DFT results

## sapphire (aluminum oxide), Al-site Bi, charge +1, spin 1/2, about C3 symmetry, nucleus: O with 4 Al at 1.83 to 2.00 Å, 4.2 Å from the atom with the most spin, mean of 3 alike
r2SCAN on HSE06 geometries results
remark: the sign means little, as η is near 1
oxygen-17 quadrupole coupling constant (QCC): -2.01 MHz